## Pd6AgAu2 in C2/m
r2SCAN results
number of electrons in occupied 4d states per Pd atom: 9.4
mean energy of the filled palladium 4d states measured from the Fermi level: -2.15 eV
number of electrons in occupied 4d states per Ag atom: 9.8
mean energy of the filled silver 4d states measured from the Fermi level: -4.17 eV
number of electrons in occupied 5d states per Au atom: 9.7
mean energy of the filled gold 5d states measured from the Fermi level: -3.92 eV

## Ca2IrGa2 in C2/m, #12
r2SCAN results
number of electrons in occupied 5d states per Ir atom: 8.3
mean energy of the filled iridium 5d states measured from the Fermi level: -2.48 eV
number of electrons in occupied 4s states per Ga atom: 1.4
mean energy of the filled gallium 4s states measured from the Fermi level: -6.38 eV
number of electrons in occupied 4p states per Ga atom: 2.6
mean energy of the filled gallium 4p states measured from the Fermi level: -2.31 eV

## Sr4SbAsBr2 in P2/m, #10
r2SCAN+rVV10 results
number of electrons in occupied 4p states per As atom: 5.0
mean energy of the filled arsenic 4p states measured from the valence band edge: -0.98 eV
number of electrons in occupied 4p states per Br atom: 5.7
mean energy of the filled bromine 4p states measured from the valence band edge: -4.78 eV

## Sc2Ti2GeSi in P4mm
r2SCAN results
number of electrons in occupied 4p states per Ge atom: 3.4
mean energy of the filled germanium 4p states measured from the Fermi level: -2.58 eV
number of electrons in occupied 3p states per Si atom: 3.4
mean energy of the filled silicon 3p states measured from the Fermi level: -2.58 eV

## AcPa9O20 in P-1, #2
r2SCAN results
number of electrons in occupied 5f states per Pa atom: 1.7
mean energy of the filled protactinium 5f states measured from the Fermi level: -3.05 eV
number of electrons in occupied 2p states per O atom: 4.6
mean energy of the filled oxygen 2p states measured from the Fermi level: -5.98 eV

## Ce2Ir5B4 in Fmmm, #69
r2SCAN results
number of electrons in occupied 5d states per Ce atom: 2.2
mean energy of the filled cerium 5d states measured from the Fermi level: -3.49 eV
number of electrons in occupied 4f states per Ce atom: 1.2
mean energy of the filled cerium 4f states measured from the Fermi level: -0.71 eV
number of electrons in occupied 5d states per Ir atom: 7.8
mean energy of the filled iridium 5d states measured from the Fermi level: -4.20 eV

## CaLaRh2Ga4 in Amm2, #38
r2SCAN results
number of electrons in occupied 5d states per La atom: 2.2
mean energy of the filled lanthanum 5d states measured from the Fermi level: -2.77 eV
number of electrons in occupied 4f states per La atom: 0.2
mean energy of the filled lanthanum 4f states measured from the Fermi level: -1.76 eV
number of electrons in occupied 4d states per Rh atom: 8.4
mean energy of the filled rhodium 4d states measured from the Fermi level: -2.61 eV

## C9H10HoN3O9 in P-1
r2SCAN+rVV10 results
number of electrons in occupied 2p states per N atom: 3.3
mean energy of the filled nitrogen 2p states measured from the valence band edge: -4.77 eV
number of electrons in occupied 1s states per H atom: 0.5
mean energy of the filled hydrogen 1s states measured from the valence band edge: -6.38 eV

## Cu6Ga2Al in C2/m
r2SCAN results
number of electrons in occupied 3p states per Al atom: 2.5
mean energy of the filled aluminum 3p states measured from the Fermi level: -4.80 eV

## RbK2Au3Sb2 in R-3m, #166
r2SCAN+rVV10 results
number of electrons in occupied 5s states per Sb atom: 1.7
mean energy of the filled antimony 5s states measured from the valence band edge: -8.62 eV
number of electrons in occupied 5p states per Sb atom: 4.2
mean energy of the filled antimony 5p states measured from the valence band edge: -1.73 eV

## C26H40FeN2O2 in P-1, #2
r2SCAN+rVV10 results
number of electrons in occupied 2p states per N atom: 3.0
mean energy of the filled nitrogen 2p states measured from the valence band edge: -5.05 eV
number of electrons in occupied 1s states per H atom: 0.7
mean energy of the filled hydrogen 1s states measured from the valence band edge: -6.04 eV
number of electrons in occupied 3d states per Fe atom: 6.7
mean energy of the filled iron 3d states measured from the valence band edge: -0.61 eV

## Ba3Sb2O6 in P-1, #2
r2SCAN results
number of electrons in occupied 5p states per Ba atom: 5.9
mean energy of the filled barium 5p states measured from the valence band edge: -11.40 eV
number of electrons in occupied 5s states per Sb atom: 1.3
mean energy of the filled antimony 5s states measured from the valence band edge: -6.28 eV
number of electrons in occupied 5p states per Sb atom: 1.8
mean energy of the filled antimony 5p states measured from the valence band edge: -3.22 eV

## Y2Ti2O5Te2 in I4/mmm, #139
r2SCAN+rVV10 results
number of electrons in occupied 4d states per Y atom: 1.6
mean energy of the filled yttrium 4d states measured from the Fermi level: -3.84 eV
number of electrons in occupied 3d states per Ti atom: 2.0
mean energy of the filled titanium 3d states measured from the Fermi level: -5.99 eV
number of electrons in occupied 2p states per O atom: 4.9
mean energy of the filled oxygen 2p states measured from the Fermi level: -5.35 eV

## copper germanium selenide (Cu2GeSe3) in Cc, #9
r2SCAN results
number of electrons in occupied 3d states per Cu atom: 9.8
mean energy of the filled copper 3d states measured from the valence band edge: -2.29 eV
number of electrons in occupied 4s states per Ge atom: 1.4
mean energy of the filled germanium 4s states measured from the valence band edge: -10.07 eV
number of electrons in occupied 4p states per Ge atom: 2.2
number of electrons in occupied 4p states per Se atom: 4.6

## La3Mg3TlIn2 in P-62m, #189
r2SCAN results
number of electrons in occupied 6p states per Tl atom: 3.2
mean energy of the filled thallium 6p states measured from the Fermi level: -1.91 eV
number of electrons in occupied 5s states per In atom: 1.3
mean energy of the filled indium 5s states measured from the Fermi level: -5.50 eV
number of electrons in occupied 5p states per In atom: 2.8
mean energy of the filled indium 5p states measured from the Fermi level: -1.38 eV

## Pd2Te3Se in C2/m
r2SCAN+rVV10 results
number of electrons in occupied 4d states per Pd atom: 9.0
mean energy of the filled palladium 4d states measured from the Fermi level: -4.00 eV
number of electrons in occupied 5s states per Te atom: 1.9
mean energy of the filled tellurium 5s states measured from the Fermi level: -11.57 eV
number of electrons in occupied 5p states per Te atom: 4.1
mean energy of the filled tellurium 5p states measured from the Fermi level: -3.16 eV

## CrFe2Ni in I4/mmm
r2SCAN results
number of electrons in occupied 3d states per Cr atom: 5.1
mean energy of the filled chromium 3d states measured from the Fermi level: -2.60 eV
number of electrons in occupied 3d states per Fe atom: 6.7
mean energy of the filled iron 3d states measured from the Fermi level: -2.97 eV
number of electrons in occupied 3d states per Ni atom: 8.8
mean energy of the filled nickel 3d states measured from the Fermi level: -2.23 eV

## CaAuIn in Pnma
r2SCAN results
number of electrons in occupied 5d states per Au atom: 9.7
mean energy of the filled gold 5d states measured from the Fermi level: -4.92 eV
number of electrons in occupied 5s states per In atom: 1.5
mean energy of the filled indium 5s states measured from the Fermi level: -5.61 eV
number of electrons in occupied 5p states per In atom: 2.8
mean energy of the filled indium 5p states measured from the Fermi level: -2.53 eV

## RbTlAgCl3 in P21/m, #11
r2SCAN+rVV10 results
number of electrons in occupied 4p states per Rb atom: 6.0
mean energy of the filled rubidium 4p states measured from the valence band edge: -9.22 eV
number of electrons in occupied 6s states per Tl atom: 1.9
mean energy of the filled thallium 6s states measured from the valence band edge: -3.14 eV
number of electrons in occupied 6p states per Tl atom: 0.8
number of electrons in occupied 4d states per Ag atom: 9.9

## Hf2NbNi in P4/mmm, #123
r2SCAN results
number of electrons in occupied 5d states per Hf atom: 3.1
mean energy of the filled hafnium 5d states measured from the Fermi level: -2.24 eV
number of electrons in occupied 4d states per Nb atom: 4.3
mean energy of the filled niobium 4d states measured from the Fermi level: -1.82 eV
number of electrons in occupied 3d states per Ni atom: 8.8
mean energy of the filled nickel 3d states measured from the Fermi level: -2.37 eV

## Ba2PdAg3Sn4 in P-4m2, #115
r2SCAN results
number of electrons in occupied 5p states per Ba atom: 6.0
mean energy of the filled barium 5p states measured from the Fermi level: -13.67 eV
number of electrons in occupied 4d states per Pd atom: 9.4
mean energy of the filled palladium 4d states measured from the Fermi level: -2.90 eV
number of electrons in occupied 4d states per Ag atom: 9.8
mean energy of the filled silver 4d states measured from the Fermi level: -5.14 eV

## C3H5BrN2O in P21/c
r2SCAN+rVV10 results
number of electrons in occupied 2p states per N atom: 3.2
mean energy of the filled nitrogen 2p states measured from the valence band edge: -6.84 eV
number of electrons in occupied 4p states per Br atom: 5.7
mean energy of the filled bromine 4p states measured from the valence band edge: -0.47 eV

## ScZr6In in P-6m2
r2SCAN results
number of electrons in occupied 5p states per In atom: 2.5
mean energy of the filled indium 5p states measured from the Fermi level: -2.23 eV

## VFeRuGa in F-43m
r2SCAN results
number of electrons in occupied 3d states per V atom: 3.8
mean energy of the filled vanadium 3d states measured from the Fermi level: -2.81 eV
number of electrons in occupied 3d states per Fe atom: 6.9
mean energy of the filled iron 3d states measured from the Fermi level: -1.99 eV
number of electrons in occupied 4d states per Ru atom: 7.4
mean energy of the filled ruthenium 4d states measured from the Fermi level: -3.21 eV

## Ca2PtGe2Si in Fmmm, #69
r2SCAN results
number of electrons in occupied 5d states per Pt atom: 9.2
mean energy of the filled platinum 5d states measured from the Fermi level: -3.44 eV
number of electrons in occupied 4s states per Ge atom: 1.5
mean energy of the filled germanium 4s states measured from the Fermi level: -8.86 eV
number of electrons in occupied 4p states per Ge atom: 3.3
mean energy of the filled germanium 4p states measured from the Fermi level: -2.97 eV

## CsCuCdF6 in Imma, #74
r2SCAN results
number of electrons in occupied 5p states per Cs atom: 6.0
mean energy of the filled cesium 5p states measured from the valence band edge: -4.99 eV
number of electrons in occupied 3d states per Cu atom: 8.7
mean energy of the filled copper 3d states measured from the valence band edge: -3.59 eV
number of electrons in occupied 4d states per Cd atom: 9.9
mean energy of the filled cadmium 4d states measured from the valence band edge: -5.05 eV

## LaHfNbN3 in P21/m
r2SCAN results
number of electrons in occupied 5d states per La atom: 1.6
mean energy of the filled lanthanum 5d states measured from the Fermi level: -3.45 eV
number of electrons in occupied 4f states per La atom: 0.3
mean energy of the filled lanthanum 4f states measured from the Fermi level: -2.49 eV
number of electrons in occupied 5d states per Hf atom: 2.1
mean energy of the filled hafnium 5d states measured from the Fermi level: -3.74 eV

## CsK2UF6 in R3, #146
r2SCAN+U results
number of electrons in occupied 5f states per U atom: 3.2
mean energy of the filled uranium 5f states measured from the valence band edge: -0.07 eV
number of electrons in occupied 2p states per F atom: 5.6
mean energy of the filled fluorine 2p states measured from the valence band edge: -6.31 eV

## La3Al4Ge6 in P-3m1
r2SCAN results
number of electrons in occupied 4s states per Ge atom: 1.3
mean energy of the filled germanium 4s states measured from the Fermi level: -9.14 eV
number of electrons in occupied 4p states per Ge atom: 3.0
mean energy of the filled germanium 4p states measured from the Fermi level: -3.37 eV

## Mg2Hf2Ir3 in R-3m, #166
r2SCAN results
number of electrons in occupied 5d states per Hf atom: 3.1
mean energy of the filled hafnium 5d states measured from the Fermi level: -3.03 eV
number of electrons in occupied 5d states per Ir atom: 8.2
mean energy of the filled iridium 5d states measured from the Fermi level: -2.80 eV

## Fr5Sb2Br12 in C2/m, #12
r2SCAN+rVV10 results
number of electrons in occupied 5s states per Sb atom: 1.9
mean energy of the filled antimony 5s states measured from the Fermi level: -8.15 eV
number of electrons in occupied 5p states per Sb atom: 2.2
number of electrons in occupied 4p states per Br atom: 5.5
mean energy of the filled bromine 4p states measured from the Fermi level: -2.06 eV

## KEu(SO4)2·H2O in P21/c, #14
r2SCAN results
number of electrons in occupied 3p states per K atom: 6.0
mean energy of the filled potassium 3p states measured from the valence band edge: -10.97 eV
number of electrons in occupied 5d states per Eu atom: 1.1
mean energy of the filled europium 5d states measured from the valence band edge: -4.21 eV
number of electrons in occupied 4f states per Eu atom: 6.2
mean energy of the filled europium 4f states measured from the valence band edge: -0.92 eV